| Formula | Symmetry | Case | Method | Remark | Result |
|---|---|---|---|---|---|
| otherwise saturated Cl/Si(001)-(2×1) surface | - | reaction AlCl3(g) → AlCl2* + Cl* (dissociative adsorption) at the two atoms of one dimer (bare Si and bare Si), 2.36 nm² cell | transition-state theory on RPBE//r2SCAN+rVV10 | r2SCAN+rVV10 missed its lab check on barriers | base-10 logarithm of the forward reaction rate constant (s⁻¹) from the adsorbed complex at 400 °C 12.2; base-10 logarithm of the forward reaction rate constant (s⁻¹) from the adsorbed complex at 600 °C 12.3; base-10 logarithm of the forward reaction rate constant (s⁻¹) from the adsorbed complex at 800 °C 12.4; base-10 logarithm of the forward reaction rate constant (s⁻¹) from the adsorbed complex at 1000 °C 12.4 |
| reaction Hhfac* → hfac* + H* on Rh(211) | - | Hhfac: hexafluoroacetylacetone (enol), hfac: hexafluoroacetylacetonate | harmonic transition-state theory on optB88-vdW//rev-vdW-DF2 | the same calculation in rev-vdW-DF2 missed its lab check on barriers | lg(k_fwd/s⁻¹) at 200 °C 5.5; lg(k_fwd/s⁻¹) at 300 °C 6.9; lg(k_fwd/s⁻¹) at 400 °C 7.9; common logarithm of the rate constant of the back reaction in s⁻¹ per site, at 300 °C and unit coverages 4.5; log10 of the reactive sticking probability at 300 °C 0.0 |
| COH on tetragonal MoSi2(112) with Si termination | - | - | RPBE//rev-vdW-DF2 | the same calculation in rev-vdW-DF2 missed its lab check | E_f [CH4(g)/H2O(g)/H2(g) reference] 2.44 eV |
| ZnInGaO4 | No. 160 | silver substituting for gallium (Ag_Ga) | G₀W₀@r2SCAN + r2SCAN relaxation energies | less sure for a partly filled d or f shell; the host's gap may be too narrow; not converged with the cell's size; not checked against measurements | (1-/0) charge transition level above the VBM 2.06 eV |
| c-CH2CH2CH2CH2CH2CH2CH2CH2/Ir(111) | - | - | rev-vdW-DF2 | this method missed its lab check | adsorption energy, with more negative values meaning stronger binding -0.82 eV; E_f (vs. CH4(g), H2(g)) 4.65 eV |
| TiN(111) with a complete O monolayer at the would-be N positions and 1/3 ML of H bound to O | - | C atom (in C3H9Si; bonded to 3 H and Si; one of 3 alike) of the adsorbed product of the step O-H* + SiMe3(NMe2) → O-SiMe3* + HNMe2, coverage 1.08 per nm² | r2SCAN ΔSCF on r2SCAN+rVV10 geometries | not checked against measurements; an idealized termination; the product may have lower forms; the hole is probably overscreened in this small cell | C 1s core-level shift vs. C bound to 3 H and Si in gas-phase DMATMS after adding the work function of the adsorbate-free surface -1.78 eV; core-hole screening contribution to the C 1s BE shift with respect to C bonded to 3 H and one Si in the free Me3SiNMe2 molecule, with the pre-adsorption work function added -1.39 eV |
| Al(CH3)2* + RuCl2(CO)3* → Al(CH3)2Cl* + RuCl(CO)3* on Ru(0001) | - | - | optB88-vdW//rev-vdW-DF2 | the same calculation in rev-vdW-DF2 missed its lab check; only an estimate, as no saddle converged | E_a relative to separately adsorbed reactants 0.25 eV |
| amorphous Al2O3 with a surface OH density of 7.2 nm⁻² | - | C atom (bonded to 2 H, C and Al; C-C 1.54 Å, C-Al 1.99 Å; one of 2 alike) of intact adsorbed AlEt3, coverage 0.90 per nm² | HSE06 ΔSCF on r2SCAN+rVV10 geometries | not checked against measurements; one small patch, and a learned potential made the glass; the surface is metastable, as it has a lower form | C 1s core-level shift vs. C bonded to 2 H, C and Al in gas-phase Al(C2H5)3 -1.52 eV |
| HF on the fluorinated (001) surface of monoclinic HfO2 carrying 7.6 bridging F atoms per nm² | - | coverage 0.95 per nm², reacted: split into F (on Hf) and H (on O), 1 F-H bond opened | RPBE-D3//r2SCAN+rVV10 | not checked against measurements; one of several forms of this termination; the surface is metastable, as it has a lower form | reactive adsorption energy from the gas (negative if exothermic) -1.24 eV |
| gas-phase dissociative ionization e⁻ + ZnMeEt → ZnMe⁺ + C2H5 + 2 e⁻ | - | - | r2SCAN-D4//ωB97X-D3(BJ) | not checked against measurements | thermochemical threshold E_th(0 K) 10.08 eV |
| gas-phase insertion pathway from PtCl2(CO)2 + SiCl2 to Pt(SiCl3)Cl(CO)2 | - | - | ωB97X-D3(BJ) | - | internuclear separation of the reacting Pt–Cl bond in the first reactant 2.28 Å; Mayer bond order of the first reactant's reacting platinum–chlorine bond 0.81; q(Pt) (Hirshfeld, reactant 1) 0.33 e |
| clean NiSi(010) slab (Miller indices referred to the Pnma cell with b shortest) | - | surface Ni atom (bonded to 4 Si, and to Br of the adsorbate; 0.2 Å above the adsorbate-free surface's top heavy atom) beside intact adsorbed HBr, coverage 0.89 per nm² | PBEsol ΔSCF on r2SCAN+rVV10 geometries | its lab check passed, but had no case like this; the thin slab distorts; the surface is metastable, as it has a lower form; at best metastable, as a reacted form is lower | Ni 2p3/2 binding energy shift relative to the substrate peak -0.82 eV |
| gas-phase reaction ZrCp2(OH)2 → ZrCp2(OH) + OH | - | - | PBE0-D3(BJ) | - | Zr-O bond length to the leaving ligand in the reactant 1.990 Å; total Wiberg-Mayer bond order to the leaving ligand 0.91; relaxed bond force constant k_relaxed for the bond that dissociates 260 N/m; Bader fragment charge of the leaving ligand before dissociation -0.67 e; electronic bond dissociation energy without fragment relaxation 482 kJ/mol |
| dissociative ionization of gas-phase WF2Cl3 by electron impact to give WFCl3⁺ + F + 2e⁻ | - | - | r2SCAN-D4//ωB97X-D3(BJ) | not checked against measurements | thermochemical threshold E_th(0 K) 12.81 eV |
| low-density SiO2 glass | - | one HF molecule, at one cell's bottleneck, in a ring of 11 Si and 11 O atoms, centred 2.77 Å from the nearest atom of the undisturbed glass, closest contact H to O 1.93 Å | r2SCAN+rVV10 | not checked against measurements; the glass is a bond-switching model; one of the path's saddles is unconfirmed, so the barrier may be too low; a lower path may be missing | overall permeation barrier along the optimal minimum-energy path (MEP) through the glass, referenced to the isolated gas species -0.24 eV; migration energy E_m (deepest site to the peak of the lowest-barrier path across the glass) 0.33 eV; zero-point energy correction to the permeation barrier 0.05 eV |
| β-Si3N4(0001) with 6.0 OH and 6.0 NH per nm² | - | reaction AcOH → OAc* + H* (by O-H scission, opening one of the surface's Si-N bonds; AcOH = acetic acid), 1.50 nm² cell | r2SCAN+rVV10 | not checked against measurements; the slab has a lower form | reaction energy to the adsorbed products, relative to the separated reactants 0.67 eV |
| CH3Cl adsorbed on Al-terminated Al3Ti(110) | - | - | detailed balance with unit sticking on rev-vdW-DF2 | this method missed its lab check on binding energies | log10 of the desorption rate constant in s⁻¹ at 200 °C 11.6; log10 of the desorption rate constant in s⁻¹ at 300 °C 12.0; log10 of the desorption rate constant in s⁻¹ at 400 °C 12.2 |
| the gas-phase reaction MoOCl4 + SiF(OSiH3)3 → Mo(OSi(OSiH3)3)Cl4F | - | second reactant: a molecular model of a fluoride; surface modeled: silica | ωB97X-D3(BJ) | - | Hirshfeld charge on Mo in the product 0.86 e; q(Si) at the reaction center of the product molecule (Hirshfeld) 0.63 e |
| interstitial Fe inside the layer in free-standing monolayer 2H-MoTe2 | - | - | rev-vdW-DF2 | such values missed their lab check | (1-/0) charge transition level above the VBM 1.24 eV; (1-/0) charge transition level below the CBM -0.14 eV; charge-state transition energy E(0/-1) on the absolute vacuum scale -3.84 eV; (2-/1-) charge transition level above the VBM 2.06 eV; (2-/1-) charge transition level below the CBM -0.95 eV; charge-state transition energy E(-1/-2) on the absolute vacuum scale -3.02 eV |
| wurtzite Al0.67Sc0.33N with 4.17% Ca on the cation sublattice and 4.17% O on the anion sublattice | - | stress-free, one quasi-random Al30Sc16Ca2N46O2 cell, uniform polarization reversal through the layered hexagonal structure | HSE06 on r2SCAN+rVV10 geometries | not checked against measurements | polarization reversal barrier 90.6 meV per formula unit |
| HF + SiF2(OH)(SiH3) → SiF3(OH) + SiH4 (in water) | - | undissociated molecules at 1 mol/L in pure water, no explicit solvent | r2SCAN-D4/SMD//B3LYP-D4 | checked against only a few measurements; the continuum hydrates HF too weakly | G(products) − G(reactants) at 25 °C -144.9 kJ/mol |
| antiparallel bilayer of CdI2-type PbCl2 on InSe in AbbA CbA stacking | - | sites lettered from the bottom, anions in capitals, strained to a common lattice | optB86b-vdW | not checked against measurements | electrostatic potential jump from the vacuum below to the vacuum above 82.3 mV; wavenumber of the rigid-layer shear mode 14.3 cm-1; interlayer breathing mode of rigid layers 23.6 cm-1 |
| Mo_Si in free-standing monolayer MoSi2N4 | - | - | dielectric-dependent range-separated hybrid r2SCAN | - | stable defect charge q (E_F = midgap) 0.00 e; largest stable q (signed) 1 e; lowest thermodynamically stable charge state -1 e |
| bilayer of H-MoSTe (S-Mo-Te from the bottom) on MoSe2 sliding from AbA BcB to AbA CaC stacking | - | sites lettered from the bottom, anions in capitals, strained to a common lattice | r2SCAN+rVV10 | not checked against measurements | interlayer binding energy (in AbA BcB stacking) 22.23 meV/Å²; sliding barrier (out of AbA BcB stacking) 20.25 meV per unit cell; sliding barrier per area (out of AbA BcB stacking) 2.115 meV/Å²; energy barrier for sliding out of AbA CaC stacking 13.38 meV per unit cell; peak interlayer shear stress (out of AbA BcB stacking) 531 MPa |
| ligand-exchange pathway from SiCl(CH3)3 + Si2H6 to SiHCl(CH3)2 + CH3SiH2SiH3 in the gas phase | - | - | PW6B95-D3(BJ)//ωB97X-D3(BJ) | not checked against measurements | Δ‡H at 298 K (singlet PES, referenced to separated reactants) 263.7 kJ/mol |
| NH3* → NH2* + H* on Mo(110) precovered with 1.7 (CH3)3CN/nm² | - | 1.75 nm² cell | harmonic transition-state theory on r2SCAN+rVV10//rev-vdW-DF2 | the same calculation in rev-vdW-DF2 missed its lab check on clean surfaces' barriers; any barrier to entering the layer is left out | log10 of the unblocked reaction probability per gas-surface encounter at 300 °C (no blocking by the layer) 0.0 |
| 2H-MoTe2 (P63/mmc) with P on 6.25% of the Te sites (1.6×10²¹ cm⁻³) | - | bulk layered crystal, periodic array of neutral dopants, at the undoped r2SCAN+rVV10 lattice, no spin-orbit coupling | HSE06 on r2SCAN+rVV10 geometries | not checked against measurements; its carriers are neither clearly free nor bound; the valence band edge is ill-defined | dopant-induced energy shift of the lowest-lying state split from the valence-band edge -0.361 eV; spectral weight of the lowest VBM-derived level 49 %; doping-induced shift of the second-lowest sublevel of the split valence band edge 0.814 eV; spectral weight of the second-lowest sublevel of the split valence band edge 45 % |
| polar orthorhombic (Pca21) Hf0.5Zr0.5O2 with Ca on 6.25% of the cation sites and Nb on 12.5% of the cation sites | - | stress-free, one quasi-random Hf13Zr13Nb4Ca2O64 cell | hybrid DFT (HSE06) | not checked against measurements | computed energy gap (counting any defect levels) 4.59 eV |
| hcp Co | No. 194 | vacancy complexed with a substitutional tantalum dopant (V_Co–Ta_Co), in the lowest form on its migration path | RPBE | - | solute local moment -0.6 μB; total magnetization change on defect formation -5.7 μB |
| the reaction cyclo[CH2CH2CH2CH2CH2]* → cyclo[CH2CH2CH2CH2CH]* + H* on Ni-terminated δ-Ni2Si(100) (axes b < a < c) | - | - | r2SCAN+rVV10//rev-vdW-DF2 | not checked against measurements | reaction energy with each species adsorbed separately 0.13 eV |
| wurtzite GaN with Gd on 16.7% of the cation sites | - | (0001) film at -2% biaxial strain, one quasi-random Ga40Gd8N48 cell | DFT (r2SCAN) | not checked against measurements | electromechanical coupling factor kt² 1.4 % |
| clean (110) facet of W | - | full inhibitor layer of acetic acid (bound by AcOH → C2H3O2* + ½ H2), 1.48 nm² cell, 7.4 molecules per nm² | r2SCAN+rVV10 | - | largest opening diameter after removal of the most weakly bound molecule 0.9 Å; fraction of surface area covered by the molecules' vdW spheres 0.98; diameter of the largest opening between the molecules 0.5 Å; average layer height above the surface, taken at the molecules' uppermost atoms 4.7 Å |